First-principles data

CaHfTaIr2 (space group I-4m2) by DFT-r2SCAN => L* (CIELAB colour) 70, a* (CIELAB colour) 3, b* coordinate in CIELAB colour space 4, C* (CIELAB color) 5
BiIn2MoO8 (space group Cmmm, #65) by DFT-r2SCAN => L* (CIELAB colour) 50, a* (CIELAB colour) 1, b* coordinate in CIELAB colour space -8, C* (CIELAB color) 8
GeLuPd2 (space group Pnma, #62) by DFT-r2SCAN => L* (CIELAB colour) 78, a* (CIELAB colour) -1, b* coordinate in CIELAB colour space 4, C* (CIELAB color) 4
tetragonal pentavanadium trisilicide by DFT-r2SCAN => L* (CIELAB colour) 79, a* (CIELAB colour) 0.00, b* coordinate in CIELAB colour space 2, C* (CIELAB color) 2
CuGe4Ni2 (space group R-3m, #166) by DFT-r2SCAN => L* (CIELAB colour) 81, a* (CIELAB colour) 3, b* coordinate in CIELAB colour space 0.00, C* (CIELAB color) 3
AgAuP4 (space group Cmmm, #65) by DFT-r2SCAN => L* (CIELAB colour) 71, a* (CIELAB colour) 2, b* coordinate in CIELAB colour space 9, C* (CIELAB color) 9
Ta8Tc (space group I4/mmm) by DFT-r2SCAN => L* (CIELAB colour) 75, a* (CIELAB colour) 1, b* coordinate in CIELAB colour space -3, C* (CIELAB color) 3
CuSi2Sr (space group Pnma, #62) by DFT-r2SCAN => L* (CIELAB colour) 71, a* (CIELAB colour) 0.00, b* coordinate in CIELAB colour space 1, C* (CIELAB color) 1